First-principles data

formula; space group; system; method; remark; result
Ca4AsPO; I4mm; As vacancy; r2SCAN with HSE06 band edges; further charges may be stable; "unpaired electrons (charge +3) 0.00; unpaired electrons (charge +2) 1; unpaired electrons (charge +1) 0.00"
tetragonal NbP2S8; P-4n2, tetragonal; (101) slab, top layer S (out of PS), then P, from the bulk band edges; r2SCAN; -; electron affinity 4.02 eV